Computed values

Within HSE06, Ti<sub>3</sub>Ru<sub>4</sub>Al in Pmmm, orthorhombic (remark: doubtful: it includes the strain energy of another functional's geometry) is found to have a formation energy from the elements of -1.0 eV atom⁻¹.